Simulation summary

Task: estimate the PET-OMat-S (machine-learned potential) result for P substituting for S (site 5 of 6) in HfNbSnS6 (P3m1) (1 in 24) (remark: doubtful: it includes the strain energy of another functional's geometry).
Answer: ΔE$_{sub}$ 1.20 eV

Task: estimate the LDA result for Zn substituting for Cu in CuTi2S4 (I41/amd) (1 in 4) (remark: doubtful: it includes the strain energy of another functional's geometry).
Answer: ΔE$_{sub}$ -0.43 eV

Task: estimate the r2SCAN result for Nb substituting for Ti in LiLaTi2O6 (Pmm2) (1 in 8).
Answer: ΔE$_{sub}$ 1.63 eV

Task: estimate the SevenNet-0 (machine-learned potential) result for thallium substituting for cadmium in AlCdInO$_4$ (Imma) (substituted fraction x = 1/4).
Answer: ΔE$_{sub}$ 1.32 eV

Task: estimate the PBEsol+D3 result for indium substituting for gallium (site 1 of 6) in As$_5$Ga$_6$P (P3m1) (substituted fraction x = 1/18) (remark: doubtful: it includes the strain energy of another functional's geometry).
Answer: ΔE$_{sub}$ 0.20 eV

Task: estimate the rev-vdW-DF2 result for gold substituting for germanium in GeSb$_2$Te$_4$ (R3m) (substituted fraction x = 1/4).
Answer: ΔE$_{sub}$ 0.49 eV

Task: estimate the r2SCAN result for indium substituting for cadmium in AuCdLi$_2$ (Fm$\bar{3}$m) (substituted fraction x = 1/8).
Answer: ΔE$_{sub}$ -0.13 eV

Task: estimate the LAK result for bismuth substituting for sulfur in rock salt CdS (substituted fraction x = 1/16) (remark: doubtful: it includes the strain energy of another functional's geometry).
Answer: ΔE$_{sub}$ 3.90 eV

Q: What does r2SCAN+D4 give for chlorine substituting for tellurium (next to 3 Ga) in GaInTe$_2$ (P$\bar{6}$m2) (substituted fraction x = 1/16) (remark: doubtful: it includes the strain energy of another functional's geometry)?
A: The ΔE$_{sub}$ is 0.40 eV.

Task: estimate the PBEsol result for fluorine substituting for oxygen (next to 2 Ga) in GaInO$_3$ (R32) (substituted fraction x = 1/24).
Answer: ΔE$_{sub}$ 0.17 eV

Task: estimate the vdW-DF2 result for nitrogen substituting for oxygen (site 2 of 7) in LaO$_9$Ta$_3$ (C2/m) (substituted fraction x = 1/18) (remark: doubtful: it includes the strain energy of another functional's geometry).
Answer: ΔE$_{sub}$ 4.89 eV

Q: What does PBEsol give for tin substituting for indium (site 1 of 2) in AlGa$_2$In$_3$P$_6$ (P1) (substituted fraction x = 1/9) (remark: doubtful)?
A: The ΔE$_{sub}$ is 1.17 eV.